Calculated properties

When C_i near the SiO2/4H-SiC interface on the polar c-plane faces (a-SiO2/4H-SiC(000-1) C-face, interface 2, 2.2 Å into the a-SiO2, q = +2: 2 O + 1 Si neighbours, q = -2: 1 O + 2 Si neighbours) is calculated with HSE06 (remark: one site in one model; a metastable level; includes a wider rearrangement of the stack; this method missed its lab check), the vertical level above valence band of 4H-SiC (charge +1 to 0) is 1.56 eV, the relaxation energy after the vertical transition (charge +1 to 0) is 0.87 eV, the vertical level above valence band of 4H-SiC (charge 0 to +1) is 0.10 eV, the relaxation energy after the vertical transition (charge 0 to +1) is 0.59 eV and the mass-weighted displacement ΔQ between the charge states (+1/0) is 1.2 amu^½ Å.